{"formula": "2H-tungsten diselenide", "sg": "P63/mmc", "case": "P_Se–V_Se center, 2H polytype, experimental lattice, charge -1, C1 symmetry", "xc": "HSE06", "mean distance from P to 3 W neighbours (for the defect's P) [Å]": 2.430}